{"compound": "Ti3SnO", "space_group": "Pm-3m, cubic", "system": "(100) surface", "method": "PET-MAD, on structures that it relaxed and DFT didn't", "remark": "on the Ti2O side of (100), next to Ti", "dissociative adsorption barrier of gas-phase NH3 (MLIP, on MLIP-relaxed structures) [eV]": 0.01, "dissociation barrier of adsorbed NH3 (MLIP, on MLIP-relaxed structures) [eV]": 0.77, "MLIP transition-state energy for NH3 dissociation on MLIP-relaxed structures [eV]": 0.013, "co-adsorption energy of neighbouring NH3 fragments from a machine-learning interatomic potential at its own optimised geometries [eV]": -1.91}